Calculated properties

GGA-PBEsol run on SiO2 [Ima2], (001) plane strained biaxially by -1% (remark: doubtful) finished: hole conductivity effective mass (directional harmonic mean) = 3.687 mₑ
CHGNet 0.3.0 (machine-learned potential) run on Ru2BaAs2 [I4/mmm], at a pressure of 20 GPa finished: average volume per atom = 17.6 Å^3/atom
LDA run on V2Ti3CN4 [R-3m], +2.4% [11-20] uniaxial strain finished: calculated VBM–CBM gap = 0.00 eV
GGA-PBEsol run on Mg3PSb [P3m1] finished: calculated VBM–CBM gap = 0.62 eV
PET-MAD-S 1.6 (machine-learned potential) run on Cu3CdS3Se [Amm2] finished: formation enthalpy = -0.32 eV atom⁻¹
LDA run on TiSiO4 [Cmmm] finished: calculated VBM–CBM gap = 1.01 eV
LDA run on Hf2CaO5 [Cmcm], (001) plane strained biaxially by +0.75% finished: electron effective mass m* = 1.80 mₑ
GGA-PBEsol run on Ag2EuKAs2 [P-3m1] (remark: doubtful) finished: average DOS within approximately ±0.2 eV of the Fermi level = 0.789 states/eV per atom, spin polarisation of the electronic states near the Fermi level = 77.30 %
RPBE run on SnInAg2 [P3m1] (remark: doubtful) finished: average DOS within approximately ±0.2 eV of the Fermi level = 0.314 states/eV per atom
GGA-PBEsol run on AlInYN3 [C2/m] finished: electron effective mass m* = 0.17 mₑ
MS2 run on SiC [Cm] finished: average DOS within approximately ±0.2 eV of the Fermi level = 0.181 states/eV per atom
GGA-PBE run on AlGaIn2O6 [P-6m2], (0001) plane strained biaxially by -0.5% finished: calculated minimum direct band gap = 1.955 eV
SCAN run on rock salt NaF, (111) plane strained biaxially by -0.75% finished: calculated VBM–CBM gap = 7.09 eV; vs expt.: unstrained NaF (NaCl structure, Fm-3m): band gap 11.6 eV
HSE06@PBE run on O3Br, 2D slab finished: calculated minimum direct band gap = 2.596 eV
revPBE run on SnMgLi2Y2 [P3m1], lattice fixed to that of Y2Ag2MgSn finished: average DOS within approximately ±0.2 eV of the Fermi level = 0.894 states/eV per atom
r2SCAN+D4 run on BiIn [Pmmn], (001) plane strained biaxially by -3% (remark: doubtful: it includes the strain energy of another functional's geometry) finished: ΔE vs. the undeformed cell = 18.71 meV per atom
GGA-PBE run on Ba2SnTiO6 [P4/mmm] finished: formation enthalpy = -2.61 eV atom⁻¹
r²SCAN run on NiFeSi4 [R-3m] finished: average volume per atom = 12.7 Å^3/atom
PET-OMat-S+D3(BJ) (machine-learned potential) run on ZrHf3O8 [P-4m2], +0.5% [100] uniaxial strain finished: average volume per atom = 11.1 Å^3/atom
LDA run on Ti2ZrHf2N5 [R3m], (0001) plane strained biaxially by -0.75% finished: lattice parameter a = 3.069 angstrom, c = 38.02 angstrom, mass density = 9.865 g/cc, average distance from each atom to its closest neighbor = 2.163 angstrom, shortest Hf–neighbor distance in the first coordination shell = 2.192 angstrom, longest Hf–X distance (X = first-shell neighbor) = 2.218 angstrom
GGA-PBEsol run on MgZn3O4 [P-43m], +3% uniaxial strain along [001] finished: ΔE vs. the undeformed cell = 1.856 meV per atom
PET-OMAD-S (machine-learned potential) run on TiPt6Si2 [P-62m] finished: formation enthalpy = -0.64 eV atom⁻¹
GGA-PBEsol run on CrMoO6 [Amm2], (001) plane strained biaxially by -1.5% finished: average volume per atom = 13.6 Å^3/atom
PET-OMat-S (machine-learned potential) run on Sn4SeTe7 [P3m1] (remark: doubtful: it includes the strain energy of another functional's geometry) finished: formation enthalpy = -0.05 eV atom⁻¹
GW (G₀W₀@PBE) run on wurtzite AlSb [P63mc] finished: calculated minimum direct band gap = 1.571 eV; vs expt.: AlSb (phase not stated): smallest direct gap 2.3 eV (298 K, at zone centre)
GLLB-SC run on Na2GeO3 [Cmc21], (001) plane strained biaxially by +1.5% finished: electron effective mass m* = 0.55 mₑ
r2SCAN+rVV10 run on NiMo [R-3m] finished: average DOS within approximately ±0.2 eV of the Fermi level = 1.151 states/eV per atom, average v_F = 4.418 10⁵ m/s
PBE+D3(BJ) run on AlGa2As3 [P3m1] finished: formation enthalpy = -0.36 eV atom⁻¹
GGA-PBE run on Al4NiRhMo2 [R-3m], at a pressure of 12 GPa finished: average DOS within approximately ±0.2 eV of the Fermi level = 1.035 states/eV per atom
GGA-PBE run on Nb2TiN3 [P-3m1], lattice fixed to that of ZrNb2N3 finished: average DOS within approximately ±0.2 eV of the Fermi level = 0.496 states/eV per atom
GGA-PBEsol run on rock salt CdO, lattice fixed to that of CaO finished: incompressibility = 118 GPa; vs expt.: unstrained CdO (halite, Fm-3m): bulk modulus 148 GPa (static compression)
LDA run on zinc blende BP [F-43m], (001) plane strained biaxially by -3% finished: lowest zone-center optical phonon frequency (negative if imaginary) = 865.0 cm-1